Computed values

rev-vdW-DF2 gives AsSe2 (C2/m) a volume of 24.7 Å3/atom.
r²SCAN gives a (151)-oriented surface of V2B3 (Cmcm) a specific surface energy of 3.12 J m⁻².